bare Rh(111), band of the symmetric C-H stretch of CH3 bonded to C (the lower in wavenumber of 2 such; one mode per cell) at the reacting site after the step ZnEt2 → ZnEt* + Et*, 1.0 nm² cell by rev-vdW-DF2 (remark: such values missed their lab check in r2SCAN+rVV10; the product may have lower forms) -> harmonic wavenumber 2853 cm-1
reaction Co(acac)3* → Co(acac)2* + acac* on Al/Co-terminated CoAl(110), acac: acetylacetonate by harmonic transition-state theory on rev-vdW-DF2 (remark: this method missed its lab check on barriers; the program warned about an electronic state; DFT didn't follow the whole path) -> log10 of the backward rate constant in s⁻¹ (300 °C, per site at unit coverages) -5.9
C-type Y₂O₃, N–Si complex (N_O–Si_Y), charge +3, spin 1/2, on the Y site with 6 O at a mean 2.28 Å, about C1 symmetry, nucleus: Y with 6 O at 2.18 to 2.47 Å, 3.37 Å from the atom with the most spin by HSE -> net spin on the atom (in its Voronoi cell) 0.006 electrons, net s spin on the atom (in its PAW sphere) 0.001 electrons, net p spin on the atom (in its PAW sphere) 0.004 electrons, net d spin on the atom (in its PAW sphere) 0.005 electrons, net f spin on the atom (in its PAW sphere) 0.001 electrons
wurtzite GaN in P63mc, Fe on Ga's site next to Sn on Ga's site, charge 0, spin 2, about Cs symmetry, nucleus: Ga with 4 N at 1.92 to 1.96 Å, 3.26 Å from the atom with the most spin, mean of 2 alike by HSE (remark: the isotropic part lacks core polarization) -> isotropic ⁶⁹Ga hyperfine coupling a 4.45 MHz, axial ⁶⁹Ga hyperfine coupling b (A∥ = a + 2b) 0.61 MHz
gaseous Te(OH)(OEt), name: ethoxo(hydroxo)tellurium by G0W0@ωB97X-D3(BJ)//ωB97X-D3(BJ) (remark: not checked against measurements) -> binding energy of occupied level 2 (counted from the highest, with levels of like energy grouped) 10.7 eV, binding energy of occupied level 3 (counted from the highest, with levels of like energy grouped) 11.1 eV, binding energy of occupied level 4 (counted from the highest, with levels of like energy grouped) 12.4 eV, binding energy of occupied level 5 (counted from the highest, with levels of like energy grouped) 12.9 eV, binding energy of occupied level 6 (counted from the highest, with levels of like energy grouped) 13.4 eV, binding energy of occupied level 7 (counted from the highest, with levels of like energy grouped) 13.7 eV
the reaction RuF5* → RuF4* + F* on Ru/Si-terminated CsCl-type RuSi(110) precovered with 3.1 N(CH3)2 per nm², 0.97 nm² cell by optB88-vdW//rev-vdW-DF2 (remark: the same calculation in rev-vdW-DF2 missed its lab check on clean surfaces' barriers; an adsorbed state may be short-lived; the saddle has no imaginary mode on a rigid slab) -> activation barrier from the adsorbed reactant 0.21 eV
reaction Ir(CH2CHCHCH2)(Cp)* → Ir(Cp)* + CH2CHCHCH2* on Ir(211) precovered with 1.6 (Cp) per nm², A = 1.82 nm² by RPBE//rev-vdW-DF2 (remark: the barrier may be too high, as the path starts above the reactants' lowest state) -> activation barrier from the adsorbed reactant 0.91 eV, energy of the transition state relative to the gas-phase reactant -0.56 eV, energy of the transition state less that on the clean surface, both relative to the gas 1.13 eV
bare InP(110) surface, etch step *InBr + Br2(g) → *InBr-Br + Br (on 1 P), where Br is shared with In (Br2 splitting its Br-Br bond; once the site has reacted with 1 Br2), cell area 1.47 nm² by ωB97M-V//r²SCAN+rVV10 (remark: not checked against measurements) -> adsorption energy before reaction (negative if bound) -0.66 eV, reaction energy (from the separated reactants to the product) -1.85 eV
2H-WSe₂:V (P63/mmc, 12.5% W-site substitution, [V] = 2.0×10²¹ cm⁻³), neutral dopants periodically arranged in the layered bulk, cell fixed to the undoped r2SCAN+rVV10 one, spin-orbit interaction omitted by TASK on r²SCAN+rVV10 geometries (remark: the same calculation in HSE06 missed its lab check) -> computed change in the band gap on doping (between the host-like band edges) -0.169 eV
pristine Mo(110), surface Mo atom (bonded to 10 Mo, and to C and Hf of the adsorbate; 0.1 Å above the adsorbate-free surface's top heavy atom) beside intact adsorbed Hf(MeCp)2Me(OMe), θ = 0.65 nm⁻² by r²SCAN ΔSCF on r²SCAN+rVV10 geometries (remark: its lab check passed, but had no case like this; partly dissociated, with a bond stretched by over 18%; at best metastable, as a reacted form is lower) -> core-level Mo 3d5/2 binding energy (from the Fermi level, calibrated to one measured line) 227.71 eV, core-level Mo 3d5/2 binding-energy shift (relative to the substrate's own line) -0.19 eV, initial-state part of the Mo 3d5/2 shift (relative to the substrate's own line) -0.10 eV, final-state (screening) part of the Mo 3d5/2 shift (relative to the substrate's own line) -0.09 eV
interstitial O near the interfaces of the Hf₀.₅Zr₀.₅O₂/SiO₂ stack on Si(001), 1.5 Å into the amorphous SiO2 from interface 2, the first interface of SiO2 with Hf0.5Zr0.5O2, bonded to 1 O + 1 Si at charge 0, bonded to 2 Si at charge -2 by TASK (remark: one site in one model; one charge is only metastable; the defect moves or rebonds away from this site; its depth differs with its charge; the same calculation in HSE06 missed its lab check) -> transition level above valence band of Si (0/-1) -0.74 eV
monoclinic ZrO₂ in P2₁/c, Sc on the Zr site (Sc_Zr), charge 0, spin 1/2, about C1 symmetry, nucleus: Zr with 7 O at 2.04 to 2.24 Å, 2.17 Å from the atom with the most spin by HSE (remark: a lower, rearranged state exists; the isotropic part is numerically unsure by about 3 MHz; the isotropic part lacks core polarization) -> isotropic ⁹¹Zr hyperfine coupling a 11.3 MHz
RuTi in Pm-3m, Y on Ru's site, rich limits set by the pure elements or spontaneous vacancies, ignoring other compounds by RPBE on r²SCAN geometries (remark: not checked against measurements; may not be converged with the cell's size) -> solution energy (Ru-rich, Y from bulk Y) 4.22 eV, solution energy (Ti-rich, Y from bulk Y) 2.74 eV
indium gallium zinc oxide InGaZnO₄, recoil event initiated on the oxygen sublattice, layered, Ga/Zn-ordered structure, axes b < a < c, bonded to 2 Ga and 2 Zn, 182-atom cell at 0 K, kicked about 3° off [010], 33° from pointing at a bonded neighbour, on a line that passes 0.2 Å from the O atom 3.3 Å ahead by r²SCAN molecular dynamics (remark: this method missed its lab check in oxides; may be off, as a trajectory didn't conserve energy well; may depend on the k-points and the cell's size) -> threshold displacement energy (for any lasting damage) 16.4 eV, threshold displacement energy (for a Frenkel pair, not necessarily of the struck atom) 16.4 eV
reaction WCl₆* → WCl₅* + Cl* on Si-terminated tetragonal WSi₂(112) precovered with 4.8 CH₃ per nm², A = 1.24 nm² by RPBE//rev-vdW-DF2 (remark: the barrier may be too high, as the path starts above the reactants' lowest state; the layer rearranges into a higher form than its reference, and a lower one may exist; any barrier to entering the layer is left out) -> energy of the transition state relative to the gas-phase reactant 0.83 eV
gaseous In(SH)2, name: bis(sulfanyl)indium by binary-encounter-Bethe (BEB) theory on G0W0 levels//ωB97X-D3(BJ) (remark: this method missed its lab check) -> peak total electron-impact ionization cross section 13.3 Å²
reaction Ni(EtCp)2(g) + 1/3 Si3H8(g) → NiSi(s) + 2 cyclo[C(CHCH3)CHCHCHCH](g) + 7/3 H2(g) by ωB97M(2) with measured sublimation enthalpies and rev-vdW-DF2's formation energy of the solid (remark: the same calculation in ωB97M-V missed its lab check) -> reaction enthalpy at 298 K 1.17 eV
rutile (TiO₂), Co on the Ti site (Co_Ti), charge 0, spin 1/2, about C1 symmetry, nucleus: Co with 6 O at 1.85 to 1.91 Å, part of the defect and with the most spin by PBEsol on HSE06 geometries (remark: a lower, rearranged state exists) -> net spin on the atom (in its Voronoi cell) 0.682 electrons
otherwise clean 2×2 reconstruction of the GaAs(111)A face, reaction H2(g) + CH3* → H* + CH4(g) (exchange with a surface group; the molecule's H atom bonds to the surface group's C atom, and the rest of the molecule stays on the surface) at a surface Ga atom, neighbouring As atom carrying H, lateral cell area 1.66 nm² by transition-state theory on ωB97M-V//r²SCAN+rVV10 (remark: not checked against measurements) -> log10 of the rate of crossing the barrier in s⁻¹ (from the gas at 1 Torr, per free site, 400 °C) -9.2, log10 of the rate of crossing the barrier in s⁻¹ (from the gas at 1 Torr, per free site, 550 °C) -7.0, log10 of the rate of crossing the barrier in s⁻¹ (from the gas at 1 Torr, per free site, 700 °C) -5.4
hydroxylated monoclinic HfO2(001), with 7.6 bridging OH per nm², after adding 7.6 HF per nm², one impact of a neutral 50 eV Ar atom, incident along the normal, aimed at a point 0.1 Å from the highest Hf atom, on a line that passes 0.70 Å from F at the top and 1.99 Å from H at the top, slab at 0 K, at the moment of the greatest force on the projectile by RPBE on r²SCAN geometries (remark: not checked against measurements; one trajectory, not a mean) -> potential energy (relative to the slab at rest and the projectile far away) 14.38 eV
θ-Al₂O₃, vacant Al site (Va_Al), on Al bonded to 4 O at 1.77 Å on average, magnetization 1 μB per cell at charge -2 and 0 μB per cell at charge -3 by HSE06 + one-dimensional multiphonon theory (remark: an unsure charge correction; from an extrapolated curve; near or past the s-wave limit, so it only shows fast capture; such values missed their lab check badly, and real capture can be far faster) -> direct multiphonon capture cross-section at 300 K (hole capture at charge -3) 2.5e-14 cm², direct multiphonon capture cross-section at 150 K (hole capture at charge -3) 3.7e-14 cm², direct multiphonon capture cross-section at 450 K (hole capture at charge -3) 2.7e-14 cm², direct multiphonon capture coefficient at 300 K (hole capture at charge -3) 1.1e-07 cm³/s, activation energy of the capture cross-section near 300 K (hole capture at charge -3) 0.00 eV
indium gallium oxide (amorphous, 1 In per 5 Ga), O atom (bonded to 1 In and 3 Ga; to 3 Ga without the defect; 2.76 Å from the defect) at interstitial H (charge -1; as a hydroxyl; nearest metals In at 2.5 Å, Ga at 2.6 Å, Ga at 2.6 Å, In at 3.0 Å and Ga at 3.2 Å) by r²SCAN (remark: not checked against measurements; a learned potential made the glass; metals trap two of the electrons, and in HSE06 such forms are almost never as stable as charge +1; without the cell's charged background, about 0.2 eV higher per unit of positive charge; with the core hole its sign may differ) -> initial-state O 1s binding-energy shift (relative to its element's mean in the defect-free film) 0.17 eV, initial-state O 1s binding-energy shift (relative to the same atom without the defect) -0.11 eV
tetragonal GeO₂, Os on the Ge site (Os_Ge), charge 0, spin 1, about D2h symmetry, nucleus: Ge with 6 O at 1.86 to 1.91 Å, 3.46 Å from the atom with the most spin, mean of 4 alike by r²SCAN on HSE06 geometries (remark: the isotropic part lacks core polarization) -> isotropic ⁷³Ge hyperfine coupling a -3.94 MHz, axial ⁷³Ge hyperfine coupling b (A∥ = a + 2b) -0.21 MHz
5-layer WS₂ in the AbA-BcB-CbC-BcB-CbC stacking order, atomic planes listed from the bottom, A/B/C for anions and a/b/c for cations by optB86b-vdW (remark: not checked against measurements; this method probably binds layers somewhat too strongly) -> interlayer binding energy (per interface) 25.33 meV/Å²
Mn_6/β-Si₃N₄(101̄0), NH₂ density 4.5 nm⁻², NH density 4.5 nm⁻², minimum-energy configuration found, non-reacted with the surface by rev-vdW-DF2 (remark: the same calculation in r2SCAN+rVV10 missed its lab check; includes a change of depth between the clusters; its magnetic state differs between methods) -> energy to split into adsorbed clusters of 4 and 2 atoms 3.59 eV
amorphous In-Ga oxide (In:Ga = 1:2), O atom (bonded to 3 Ga; 3.20 Å from the defect) at interstitial H (charge -1; as a hydroxyl; nearest metals Ga at 2.5 Å, Ga at 2.5 Å, Ga at 2.5 Å, Ga at 2.6 Å and In at 2.8 Å) by HSE06 on r²SCAN geometries (remark: such values missed their lab check; a learned potential made the glass; metals trap two of the electrons, and in HSE06 such forms are almost never as stable as charge +1; includes a lasting rearrangement of the glass) -> quadrupole coupling C_Q of ¹⁷O 7.26 MHz
cadmium telluride CdTe in F4̄3m, hydrogen interstitial at the Cd-core 30-degree Shockley partial, Burgers vector 1/6⟨112⟩, line along ⟨110⟩, glide plane (111), core structure: glide set, unreconstructed, one defect per 18.5 Å of line by HSE06 on r²SCAN geometries (remark: the same calculation in r2SCAN missed its lab check in Si; includes the potential of a charged line, which depends on the cell) -> binding energy to the dislocation (positive if they attract, Fermi level at mid-gap, charge -1 at the core and +1 in the bulk) 0.56 eV, binding energy to the dislocation (positive if they attract, charge +1) -0.06 eV, binding energy to the dislocation (positive if they attract, charge -1) 1.72 eV
CH₃C(CH₂)CH₃ adsorbed on the Al/Cu-terminated (001) surface of η2-CuAl, indexed with b < c < a by RPBE//rev-vdW-DF2 (remark: the same calculation in rev-vdW-DF2 missed its lab check) -> adsorption energy (negative if bound) -0.22 eV, formation energy (against CH4(g) and H2(g)) 3.46 eV
beta-Ga2O3 in C2/m, Be on Ga's site next to a vacancy of O, charge 0, spin 1/2, on the Ga site with 4 O at a mean 1.84 Å and the O site with 3 Ga at a mean 1.91 Å, about Cs symmetry, nucleus: O with 4 Ga at 1.88 to 2.07 Å, 2.06 Å from the atom with the most spin by r²SCAN on HSE06 geometries (remark: this charge is never the stable one; in a test radical the isotropic part was over 25% off the all-electron value) -> isotropic ¹⁷O hyperfine coupling a -139 MHz, axial ¹⁷O hyperfine coupling b (A∥ = a + 2b) -9.48 MHz
interstitial Ir in amorphous TiSi₂O₆, charge state 0, ground-state site in each structural model, averaged over models by HSE06 on r²SCAN geometries (remark: not checked against measurements; a learned potential made the glass; the glass settled further in some cells) -> solution energy (against a free Ir atom) -2.92 eV
Zr in P63/mmc, Sn on Zr's site by r²SCAN (remark: not checked against measurements) -> solution energy (against bulk Sn) -1.42 eV
reaction Ru(hfac)2(CO)2(g) + 6 HCOOH(g) → Ru(s) + 18 CO(g) + H2(g) + 12 HF(g), hfac: hexafluoroacetylacetonate by ωB97M(2) with measured sublimation enthalpies (remark: the same calculation in ωB97M-V missed its lab check) -> reaction enthalpy at 298 K 6.48 eV